[DD-RSH-CAM] ordered In₀.₂₅Al₀.₇₅P in P-43m, #215, Au replacing Al (Au_Al), chemically ordered alloy: distance from the Au atom to its nearest neighbour, P (charge -1) = 2.46 Å, displacement of the Au atom from the lattice site (charge -1) = 0.00 Å, distance from the Au atom to its nearest neighbour, P (charge -2) = 2.46 Å, displacement of the Au atom from the lattice site (charge -2) = 0.01 Å